Simulation summary

crystal & space group & system & method & remark & result \\
\hline
Rb3AgI4 & Cmmm & on the lattice of Rb3InI4 & DFT (LDA) & - & computed energy gap 2.20 eV \\
Al$_{8}$As$_{7}$N & F-43m, No. 216 & - & hybrid DFT (HSE06) & doubtful: it includes the strain energy of another functional's geometry & E$_{mix}$ (ref. AlAs and AlN, both F-43m) 164.4 meV atom⁻¹ \\
GaNTi$_{2}$ MAX phase & - & - & PET-OMAD-S (machine-learned potential) & - & formation energy -1.36 eV/atom \\
CSiSn$_{2}$ & R3m, No. 160 & - & hybrid DFT (HSE06) & - & computed energy gap 0.00 eV \\